Simulation summary

r²SCAN+rVV10 gives monoclinic PtLa$_{4}$PS$_{2}$ in P2/m, No. 10 an elastic modulus c$_{11}$ of 107 GPa, an elastic modulus c$_{12}$ of 58.4 GPa, an elastic modulus c$_{13}$ of 61.3 GPa, an elastic modulus c$_{22}$ of 122 GPa, an elastic modulus c$_{23}$ of 62.1 GPa and an elastic modulus c$_{33}$ of 118 GPa.
r²SCAN+rVV10 predicts that monoclinic VTaSe$_{3}$ in C2/m, No. 12 has an elastic modulus c$_{44}$ of 59.9 GPa, an elastic modulus c$_{55}$ of 5.8 GPa, an elastic modulus c$_{66}$ of 13.7 GPa, an elastic modulus c$_{15}$ of 2.2 GPa, an elastic modulus c$_{25}$ of 2.2 GPa and an elastic modulus c$_{35}$ of -2.2 GPa.
DFT (r2SCAN) predicts that rhombohedral Al in R$\bar{3}$m, No. 166 has an elastic modulus c$_{11}$ of 148 GPa, an elastic modulus c$_{12}$ of 66.1 GPa, an elastic modulus c$_{13}$ of 59.3 GPa, an elastic modulus c$_{33}$ of 146 GPa, an elastic modulus c$_{44}$ of 25.1 GPa and an elastic modulus c$_{14}$ of 1.2 GPa.
DFT (r2SCAN) predicts that orthorhombic InIrSr$_{2}$ in Amm2, No. 38 has an elastic modulus c$_{44}$ of 18.8 GPa, an elastic modulus c$_{55}$ of 11.8 GPa and an elastic modulus c$_{66}$ of 22.2 GPa.
DFT (r2SCAN) predicts that trigonal Ti$_{2}$ZrC$_{3}$ in P$\bar{3}$m1, No. 164 has an elastic modulus c$_{11}$ of 482 GPa, an elastic modulus c$_{12}$ of 126 GPa, an elastic modulus c$_{13}$ of 132 GPa, an elastic modulus c$_{33}$ of 481 GPa, an elastic modulus c$_{44}$ of 182 GPa and an elastic modulus c$_{14}$ of 3.3 GPa.
DFT (r2SCAN) gives rhombohedral In$_{2}$CuPd$_{4}$La in R$\bar{3}$m, No. 166 an elastic modulus c$_{11}$ of 149 GPa, an elastic modulus c$_{12}$ of 110 GPa, an elastic modulus c$_{13}$ of 79.1 GPa, an elastic modulus c$_{33}$ of 113 GPa, an elastic modulus c$_{44}$ of 15.3 GPa and an elastic modulus c$_{14}$ of -11.5 GPa.
DFT (r2SCAN) gives monoclinic InAgSr$_{2}$ in P2$_{1}$/m, No. 11 an elastic modulus c$_{46}$ of 2.2 GPa.
r²SCAN+rVV10 predicts that monoclinic Ni$_{2}$Ca$_{3}$Sr in C2/m, No. 12 has an elastic modulus c$_{46}$ of -4.7 GPa.
DFT (r2SCAN) predicts that trigonal ZrSc$_{2}$N$_{3}$ in P$\bar{3}$m1, No. 164 has an elastic modulus c$_{11}$ of 463 GPa, an elastic modulus c$_{12}$ of 111 GPa, an elastic modulus c$_{13}$ of 114 GPa, an elastic modulus c$_{33}$ of 456 GPa, an elastic modulus c$_{44}$ of 173 GPa and an elastic modulus c$_{14}$ of 1.5 GPa.
DFT (r2SCAN) gives orthorhombic Ga$_{2}$Rh$_{4}$La$_{3}$Si$_{2}$ in Immm, No. 71 an elastic modulus c$_{44}$ of 40.0 GPa, an elastic modulus c$_{55}$ of 38.9 GPa and an elastic modulus c$_{66}$ of 56.1 GPa.
r²SCAN+U gives rhombohedral SnNiO$_{3}$ in R$\bar{3}$, No. 148 an elastic modulus c$_{11}$ of 322 GPa, an elastic modulus c$_{12}$ of 157 GPa, an elastic modulus c$_{13}$ of 114 GPa, an elastic modulus c$_{33}$ of 256 GPa, an elastic modulus c$_{44}$ of 80.7 GPa and an elastic modulus c$_{14}$ of 3.5 GPa.
DFT (r2SCAN) predicts that monoclinic Pt$_{4}$Ni$_{3}$W$_{2}$ in C2/m, No. 12 has an elastic modulus c$_{44}$ of 157 GPa, an elastic modulus c$_{55}$ of 104 GPa, an elastic modulus c$_{66}$ of 167 GPa, an elastic modulus c$_{15}$ of 16.9 GPa, an elastic modulus c$_{25}$ of 2.9 GPa and an elastic modulus c$_{35}$ of -52.4 GPa.
DFT (r2SCAN) predicts that tetragonal CuPd$_{4}$La$_{2}$Ge$_{3}$ in P$\bar{4}$m2, No. 115 has an elastic modulus c$_{11}$ of 173 GPa, an elastic modulus c$_{12}$ of 65.8 GPa, an elastic modulus c$_{13}$ of 107 GPa, an elastic modulus c$_{33}$ of 156 GPa, an elastic modulus c$_{44}$ of 38.0 GPa and an elastic modulus c$_{66}$ of 11.4 GPa.
r²SCAN+rVV10 gives monoclinic YO$_{2}$H$_{2}$I in P2$_{1}$/m, No. 11 an elastic modulus c$_{44}$ of 24.2 GPa, an elastic modulus c$_{55}$ of 17.9 GPa, an elastic modulus c$_{66}$ of 40.3 GPa, an elastic modulus c$_{15}$ of -17.4 GPa, an elastic modulus c$_{25}$ of 2.5 GPa and an elastic modulus c$_{35}$ of -5.9 GPa.
DFT (r2SCAN) gives monoclinic Ta$_{5}$ZrC$_{6}$ in C2/m, No. 12 an elastic modulus c$_{46}$ of 44.2 GPa.
r²SCAN+U gives Ni2MnV3(PO4)6 in P1 an elastic modulus c$_{11}$ of 212 GPa, an elastic modulus c$_{12}$ of 120 GPa, an elastic modulus c$_{13}$ of 105 GPa, an elastic modulus c$_{22}$ of 225 GPa, an elastic modulus c$_{23}$ of 110 GPa and an elastic modulus c$_{33}$ of 231 GPa.